Calculated properties

an antiparallel bilayer of CdI2 sliding from AbC AcB to AbC BaC stacking, sites lettered from the bottom, anions in capitals / rev-vdW-DF2 (remark: not checked against measurements; sensitive to the choice of valence shells) / interlayer E_bind 12.87 meV/Å^2 / sliding barrier ΔE 17.44 meV per unit cell / area-normalized sliding barrier 1.118 meV/Å^2 / theoretical shear strength for interlayer slip 230 MPa
SnSSe (Se-Sn-S from the bottom) on SnS₂ bilayer as its top layer slides from the AbC AbC into the AbC BcA stacking, sites lettered from the bottom, anions in capitals, strained to a common lattice / rev-vdW-DF2 (remark: not checked against measurements; sensitive to the choice of valence shells) / interlayer binding energy in AbC AbC stacking 17.70 meV/Å^2 / energy barrier for sliding out of AbC AbC stacking 28.13 meV per unit cell / sliding barrier per area out of AbC AbC stacking 2.353 meV/Å^2 / barrier for layer sliding away from the AbC BcA registry 8.14 meV per unit cell / τ_max for interlayer sliding out of AbC AbC stacking 463 MPa
2D heterojunction of monolayer PtSe₂ and polar α-In₂Se₃-structured monolayer Ga₂Se₃, 1×1 on 1×1 cells, the polar layer strained to fit, the polar layer's dipole away from PtSe2, which lies on its sixfold side / optB86b-vdW (remark: not checked against measurements; sensitive to the choice of valence shells) / interlayer E_bind 22.76 meV/Å^2 / interlayer spacing d (between the facing atomic planes) 2.900 angstrom
5-layer WSe₂ slab with layer sequence AbA, CaC, BcB, CaC, AbA, listed from the bottom, sites lettered from the bottom, anions in capitals / rev-vdW-DF2 (remark: not checked against measurements; sensitive to the choice of valence shells) / binding energy per pair of adjacent layers 22.47 meV/Å^2
0°-aligned GaS bilayer with one layer shifting laterally from AbbA BccB to AbbA CaaC registry, at +2% biaxial strain, sites lettered from the bottom, anions in capitals / DFT-LDA (remark: not checked against measurements; the LDA lacks long-range dispersion) / interlayer E_bind 8.79 meV/Å^2
stack of α-In2Se3-type Ga2Se3 (fourfold side down), α-In2Se3-type Ga2Se3 (fourfold side down) and α-In2Se3-type Ga2Se3 (fourfold side up) (bottom to top) in AbBcA BaAcB AcBbA stacking, sites lettered from the bottom, anions in capitals / optB86b-vdW (remark: not checked against measurements; rough, as the gap is nearly or fully closed; sensitive to the choice of valence shells) / binding energy per pair of adjacent layers 20.43 meV/Å^2
5-layer stack of BN in Ab Ca Ac Cb Bc stacking, sites lettered from the bottom, anions in capitals / rev-vdW-DF2 (remark: not checked against measurements; this method probably binds layers somewhat too strongly) / binding energy per pair of adjacent layers 21.24 meV/Å^2
bilayer of GaSe-type Ga2SSe (S-Ga-Ga-Se from the bottom) on SnS2 sliding from AbC AccA to AbC BaaB stacking, sites lettered from the bottom, anions in capitals, strained to a common lattice / rev-vdW-DF2 (remark: not checked against measurements; sensitive to the choice of valence shells) / interlayer binding energy (in AbC AccA stacking) 16.08 meV/Å² / sliding energy barrier per cell from AbC AccA stacking 16.26 meV per unit cell / ΔE_slide/A out of AbC AccA stacking 1.383 meV/Å^2 / interlayer sliding barrier for sliding away from AbC BaaB stacking 14.79 meV per unit cell / peak sliding shear stress from AbC AccA stacking 314 MPa
HfSSe (Se-Hf-S from the bottom) on SnS₂ bilayer sliding from AbC AcB to AbC BaC stacking, sites lettered from the bottom, anions in capitals, strained to a common lattice / optB86b-vdW (remark: not checked against measurements; sensitive to the choice of valence shells) / interlayer binding energy in AbC BaC stacking 20.86 meV/Å^2 / interlayer sliding energy barrier Eb from AbC BaC stacking order 18.88 meV per unit cell / areal sliding energy barrier out of AbC BaC stacking 1.619 meV/Å^2 / interlayer sliding energy barrier Eb from AbC AcB stacking order 11.09 meV per unit cell / peak interlayer shear stress out of AbC BaC stacking 368 MPa
bilayer of α-In2Se3-type Al2Te3 (fourfold side down) sliding from AbBcA BaAcB to AbBcA CbBaC stacking, sites lettered from the bottom, anions in capitals / DFT-LDA (remark: not checked against measurements; rough, as the gap is nearly or fully closed; the LDA lacks long-range dispersion) / interlayer binding energy (in AbBcA BaAcB stacking) 10.56 meV/Å²
2D heterojunction of monolayer GaSe and polar α-In₂Se₃-structured monolayer Al₂Se₃, 1×1 on 1×1 cells, the polar layer strained to fit, the polar layer's dipole away from GaSe, which lies on its sixfold side / optB86b-vdW (remark: not checked against measurements; sensitive to the choice of valence shells) / interlayer E_bind 19.51 meV/Å^2 / interlayer spacing d (between the facing atomic planes) 3.180 angstrom
a bilayer of ZrSSe (Se-Zr-S from the bottom) on PtSe2 sliding from AbC AcB to AbC BaC stacking, sites lettered from the bottom, anions in capitals, strained to a common lattice / optB86b-vdW (remark: not checked against measurements; sensitive to the choice of valence shells) / interlayer binding energy in AbC BaC stacking 22.97 meV/Å^2 / interlayer sliding energy barrier Eb from AbC BaC stacking order 26.49 meV per unit cell / areal sliding energy barrier out of AbC BaC stacking 2.223 meV/Å^2 / interlayer sliding energy barrier Eb from AbC AcB stacking order 9.88 meV per unit cell / peak interlayer shear stress out of AbC BaC stacking 451 MPa
bilayer of GaSe-type Ga2SeTe (Te-Ga-Ga-Se from the bottom) on ZrSe2 sliding from AbC AccA to AbC BaaB stacking, sites lettered from the bottom, anions in capitals, strained to a common lattice / optB86b-vdW (remark: not checked against measurements; rough, as the gap is nearly or fully closed; sensitive to the choice of valence shells) / interlayer binding energy (in AbC AccA stacking) 21.71 meV/Å² / sliding energy barrier per cell from AbC AccA stacking 28.90 meV per unit cell / ΔE_slide/A out of AbC AccA stacking 2.253 meV/Å^2 / interlayer sliding barrier for sliding away from AbC BaaB stacking 5.79 meV per unit cell / peak sliding shear stress from AbC AccA stacking 416 MPa
SnSSe (Se-Sn-S from the bottom) on ZrSe₂ bilayer as its top layer slides from the AbC AbC into the AbC BcA stacking, sites lettered from the bottom, anions in capitals, strained to a common lattice / rev-vdW-DF2 (remark: not checked against measurements; sensitive to the choice of valence shells) / interlayer binding energy in AbC AbC stacking 19.58 meV/Å^2 / energy barrier for sliding out of AbC AbC stacking 27.20 meV per unit cell / sliding barrier per area out of AbC AbC stacking 2.218 meV/Å^2 / barrier for layer sliding away from the AbC BcA registry 6.40 meV per unit cell / τ_max for interlayer sliding out of AbC AbC stacking 423 MPa
bilayer of GaSe-type In2SeTe (Se-In-In-Te from the bottom) on GaSe-type In2SeTe (Te-In-In-Se from the bottom) sliding from AbbA BaaB to AbbA CbbC stacking, sites lettered from the bottom, anions in capitals / rev-vdW-DF2 (remark: not checked against measurements; sensitive to the choice of valence shells) / interlayer binding energy (in AbbA CbbC stacking) 16.60 meV/Å² / barrier to slide out of AbbA CbbC stacking 36.38 meV per unit cell / sliding barrier per area (out of AbbA CbbC stacking) 2.401 meV/Å² / sliding energy barrier per cell from AbbA BaaB stacking 17.25 meV per unit cell / peak interlayer shear stress (out of AbbA CbbC stacking) 485 MPa
3L WSe₂/MoSe₂/WSe₂ (AbA BcB AbA, bottom → top), sites lettered from the bottom, anions in capitals, strained to a common lattice / rev-vdW-DF2 (remark: not checked against measurements; sensitive to the choice of valence shells) / binding energy per pair of adjacent layers 22.60 meV/Å^2
stack of MoS2, WS2 and WS2 (bottom to top) in AbA BcB CaC stacking, sites lettered from the bottom, anions in capitals, strained to a common lattice / rev-vdW-DF2 (remark: not checked against measurements; this method probably binds layers somewhat too strongly) / binding energy per pair of adjacent layers 22.42 meV/Å^2
bilayer of α-In2Se3-type Al2Se3 (fourfold side up) on α-In2Se3-type Al2Se3 (fourfold side down) sliding from AbBcA BcAaB to AbBcA CaBbC stacking, sites lettered from the bottom, anions in capitals / optB86b-vdW (remark: not checked against measurements; sensitive to the choice of valence shells) / interlayer binding energy (in AbBcA BcAaB stacking) 20.28 meV/Å² / peak interlayer shear stress (out of AbBcA BcAaB stacking) 349 MPa
5-layer WS₂ slab in AbA CaC AcA CaC AcA registry, sites lettered from the bottom, anions in capitals / rev-vdW-DF2 (remark: not checked against measurements; this method probably binds layers somewhat too strongly) / binding energy per pair of adjacent layers 22.79 meV/Å^2
a bilayer of GaSe-type Ga2SSe (S-Ga-Ga-Se from the bottom) on PtSe2 sliding from AbC AccA to AbC BaaB stacking, sites lettered from the bottom, anions in capitals, strained to a common lattice / optB86b-vdW (remark: not checked against measurements; sensitive to the choice of valence shells) / interlayer binding energy (in AbC BaaB stacking) 20.07 meV/Å² / interlayer sliding barrier for sliding away from AbC BaaB stacking 20.12 meV per unit cell / sliding barrier per area (out of AbC BaaB stacking) 1.700 meV/Å² / sliding energy barrier per cell from AbC AccA stacking 16.39 meV per unit cell / peak interlayer shear stress (out of AbC BaaB stacking) 388 MPa
H-phase MoTe₂ monolayer supported on a polar CuBiP₂S₆ monolayer, √3×√3 on 1×1 cells, rotated by 30°, the polar layer strained to fit, the polar layer's dipole away from H-MoTe2, which lies on its side without the Cu / r2SCAN+rVV10 (remark: not checked against measurements) / interlayer E_bind 18.27 meV/Å^2 / interlayer spacing d (between the facing atomic planes) 3.400 angstrom / electrostatic potential step ΔV (upper minus lower vacuum) -0.278 V / electron transfer from the polar layer to H-MoTe2 -0.67 ×10¹² cm⁻²
a bilayer of SnSSe (Se-Sn-S from the bottom) on GaSe sliding from AbbA BcA to AbbA CaB stacking, sites lettered from the bottom, anions in capitals, strained to a common lattice / r2SCAN+rVV10 (remark: not checked against measurements) / interlayer binding energy (in AbbA BcA stacking) 15.36 meV/Å² / barrier to slide out of AbbA BcA stacking 15.62 meV per unit cell / sliding barrier per area (out of AbbA BcA stacking) 1.287 meV/Å² / sliding barrier out of AbbA CaB stacking 11.79 meV per unit cell
a bilayer of α-In2Se3-type In2S3 (fourfold side up) on α-In2Se3-type In2S3 (fourfold side down) sliding from AbBcA BaCcB to AbBcA CbAaC stacking, at +2% biaxial strain, sites lettered from the bottom, anions in capitals / rev-vdW-DF2 (remark: not checked against measurements; this method probably binds layers somewhat too strongly) / interlayer E_bind 16.90 meV/Å^2
AbBcBbA BcCaCcB → AbBcBbA CaAbAaC interlayer slide in parallel bilayer MoSi₂N₄, at +4% biaxial strain, sites lettered from the bottom, anions in capitals / DFT-LDA (remark: not checked against measurements; the LDA lacks long-range dispersion) / interlayer E_bind 10.43 meV/Å^2
antiparallel MgCl₂-on-PtSe₂ bilayer along the AbC AcB → AbC BaC sliding path, sites lettered from the bottom, anions in capitals, strained to a common lattice / DFT-LDA (remark: not checked against measurements; the LDA lacks long-range dispersion) / interlayer binding energy in AbC BaC stacking 7.63 meV/Å^2
3-layer stack of WSi2N4 in AbBcBbA BaAcAaB AbBcBbA stacking, sites lettered from the bottom, anions in capitals / rev-vdW-DF2 (remark: not checked against measurements; this method probably binds layers somewhat too strongly) / binding energy per pair of adjacent layers 26.15 meV/Å^2
an antiparallel bilayer of CdI2-type PbBr2 sliding from AbC AcB to AbC BaC stacking, sites lettered from the bottom, anions in capitals / rev-vdW-DF2 (remark: not checked against measurements; sensitive to the choice of valence shells) / interlayer E_bind 10.82 meV/Å^2 / sliding barrier ΔE 20.31 meV per unit cell / area-normalized sliding barrier 1.225 meV/Å^2 / theoretical shear strength for interlayer slip 250 MPa
SnSSe (Se-Sn-S from the bottom) on SnSe₂ bilayer sliding from AbC AcB to AbC BaC stacking, sites lettered from the bottom, anions in capitals, strained to a common lattice / r2SCAN+rVV10 (remark: not checked against measurements) / interlayer binding energy in AbC AcB stacking 16.31 meV/Å^2 / interlayer sliding energy barrier Eb from AbC AcB stacking order 20.31 meV per unit cell / areal sliding energy barrier out of AbC AcB stacking 1.646 meV/Å^2 / interlayer sliding energy barrier Eb from AbC BaC stacking order 15.88 meV per unit cell / peak interlayer shear stress out of AbC AcB stacking 368 MPa
bilayer of H-WSeTe (Se-W-Te from the bottom) on H-WSeTe (Te-W-Se from the bottom) sliding from AbA BaB to AbA CbC stacking, sites lettered from the bottom, anions in capitals / optB86b-vdW (remark: not checked against measurements; sensitive to the choice of valence shells) / areal interlayer binding energy with AbA BaB stacking order 24.93 meV/Å^2 / energy barrier along the sliding pathway from the AbA BaB-stacked structure 23.11 meV per unit cell / sliding barrier per unit area Eb/A from AbA BaB stacking 2.294 meV/Å^2 / sliding barrier height (initial stacking AbA CbC) 9.06 meV per unit cell / peak shear stress between the layers on leaving the AbA BaB registry 499 MPa